Calculated properties

Task: estimate the r2SCAN result for ZnGa3Al12 [P4/mmm] (remark: metallic, and in good metals electrons carry most of the heat).
Answer: K/G 2.85, speed of sound (longitudinal) 5.64 km/s, transverse sound velocity 2.76 km/s, Debye velocity 3.10 km/s, θ_D 366 K and minimum lattice thermal conductivity κ_min 0.98 W/m·K

Q: What does r²SCAN+rVV10 give for La7PS5 [Cmcm]?
A: The nearest-neighbour bond length d(La–S) is 2.81 Å and the nearest-neighbour bond length d(La–P) is 2.94 Å.